- rhombohedral AuHf₂(PO₄)₃ (space group R3̄c, No. 167): HSE06 theoretical least direct gap 4.03 eV, theoretical band gap with spin-orbit coupling 3.71 eV
- trigonal Li₂AlHO₂ (space group P3̄m1, No. 164): HSE06 theoretical least direct gap 6.64 eV